| compound | symmetry | functional | average La Bader charge [e] | average Ir Bader charge [e] | average Sn Bader charge [e] |
|---|---|---|---|---|---|
| La5IrSn2 | Pbam | r2SCAN | 1.22 | -2.27 | -1.91 |